{"formula": "(0001) face of wurtzite-structure ZnO after hydroxylation, carrying 5.6 OH bridges per nm²", "case": "C atom (in CHO2; bonded to H and 2 O) of the adsorbed product of the step OH* + HCOOH → O2CH* + H2O, adsorption density 0.92 nm⁻²", "xc": "r2SCAN+rVV10", "remark": "the slab has an unscreened polarization field; the product may have lower forms", "C–H bond length [Å]": 1.11, "shortest C–O bond length [Å]": 1.25, "maximum bond distance r_max(C–O) [Å]": 1.26, "height h above the top non-H atom of the adsorbate-free slab [Å]": 1.2}
{"formula": "amorphous SiO2 with 2.1 OSiMe3 and 2.1 OH per nm²", "case": "C atom (in C3H6O2; bonded to 3 H and C) of reacted EtCOOH (turned into C4H9O2 (with CH3 from the slab, on Si)), coverage 0.69 per nm²", "xc": "r2SCAN+rVV10", "remark": "one small patch, and a learned potential made the glass; the surface is metastable, as it has a lower form; other products may be lower", "C–H bond length [Å]": 1.09, "r(C-C) [Å]": 1.52, "height h above the top non-H atom of the adsorbate-free slab [Å]": 1.4}
{"formula": "Si0.5Ge0.5(100)-(2×1), with one H on each dimer atom", "case": "C atom (in C2H6Ga; bonded to 3 H and Ga; one of 2 alike) of the adsorbed product of the step Si-H* + GaMe3 → Si-GaMe2* + CH4, coverage 0.82 per nm²", "xc": "r2SCAN+rVV10", "remark": "one random arrangement of the alloy; the product may have lower forms", "C–H bond length [Å]": 1.09, "C–Ga bond length [Å]": 1.96, "height h above the top non-H atom of the adsorbate-free slab [Å]": 3.4}
{"formula": "OH-terminated amorphous Al2O3 (7.2 OH nm⁻²)", "case": "C atom (in a molecule with no bond to the surface; bonded to 3 H and C) of intact adsorbed Pt(MeCp)Me3, adsorption density 0.90 nm⁻²", "xc": "r2SCAN+rVV10", "remark": "one small patch, and a learned potential made the glass; the surface is metastable, as it has a lower form", "C–H bond length [Å]": 1.09, "r(C-C) [Å]": 1.49, "height h above the top non-H atom of the adsorbate-free slab [Å]": 1.7}